Computed values

1. reaction IrO(MeCp)* → Ir(MeCp)* + O* on Ir(211): harmonic transition-state theory on r2SCAN+rVV10//rev-vdW-DF2 (remark: the same calculation in rev-vdW-DF2 missed its lab check on barriers; an adsorbate's ring lies on the surface, and has nearly left its metal) decadic logarithm of the forward rate coefficient in s⁻¹ at 200 °C 8.6, decadic logarithm of the forward rate coefficient in s⁻¹ at 300 °C 9.3, decadic logarithm of the forward rate coefficient in s⁻¹ at 400 °C 9.9
2. reaction CH3OH* → CH2OH* + H* on Rh(211) precovered with 1.7 hfac per nm², 1.78 nm² cell, hfac: hexafluoroacetylacetonate: harmonic transition-state theory on rev-vdW-DF2 (remark: this method missed its lab check on clean surfaces' barriers; the layer has a lower arrangement that the search missed; the layer rearranges into a higher form than its reference, and a lower one may exist; the search may have missed a lower arrangement of the layer) decadic logarithm of the forward rate coefficient in s⁻¹ at 200 °C 7.7, decadic logarithm of the forward rate coefficient in s⁻¹ at 300 °C 8.4, decadic logarithm of the forward rate coefficient in s⁻¹ at 400 °C 8.9, lg(k_rev/s⁻¹) at 300 °C, site-normalised, unit coverages 6.9